Simulation summary

When LaNiGeN (P4/nmm, tetragonal) is calculated with r2SCAN, the cell volume per atom is 16.0 Å3/atom.
When La12Sn3Al (P4/mmm, tetragonal) is calculated with PET-OMat-S (machine-learned potential), the cell volume per atom is 31.8 Å3/atom.